First-principles data

| Formula | Space group | Case | Method | Result |
|---|---|---|---|---|
| Y2RuNi3 | R-3m | - | revTPSS | DOS within ~0.2 eV of EF 0.863 states/eV per atom |
| AgGaSSe | C2/m | - | SCAN+rVV10 | DOS within ~0.2 eV of EF 0.593 states/eV per atom |
| WSn2S2Se4 | P3m1 | - | rev-vdW-DF2 | DOS within ~0.2 eV of EF 0.267 states/eV per atom |
| VMo3N4 | P-6m2 | shear strain of +2.4% between the [0001] and [1-100] directions | DFT-r2SCAN | DOS within ~0.2 eV of EF 0.348 states/eV per atom; elastic strain energy 4.198 meV/atom; shear stress τ 5.867 GPa |
| HfPtPdCu | I-4m2 | - | DFT (LDA) | DOS within ~0.2 eV of EF 0.363 states/eV per atom; Fermi velocity averaged over the Fermi surface 5.534 10⁵ m/s |
| Lu3As2S | P-3m1 | keeping the Sc3As2S lattice | DFT-PBEsol | DOS within ~0.2 eV of EF 0.216 states/eV per atom; directionally averaged bare plasma frequency 4.682 eV; unscreened plasma energy in the basal plane 4.920 eV; Drude plasma energy ħω_p along the c axis 4.166 eV; product of resistivity and electron mean free path, averaged over directions 19.44 10⁻¹⁶ Ω m²; ab-plane ρ × λ 17.64 10⁻¹⁶ Ω m² |
| YHf2B6 | P6/mmm | - | DFT-r2SCAN | DOS within ~0.2 eV of EF 0.155 states/eV per atom |
| rock-salt titanium monocarbide | - | - | DFT (LDA) | DOS within ~0.2 eV of EF 0.148 states/eV per atom |